Simulation summary

r2SCAN predicts that Al₅Co₂Zr₃ in P4/mbm has an energy of the lowest competing magnetic order relative to the lowest altermagnetic order of 1.1 meV per magnetic atom. r2SCAN predicts that FeLa₂C₂ in Pnma has an energy of the lowest competing magnetic order relative to the lowest altermagnetic order of 1.0 meV per magnetic atom.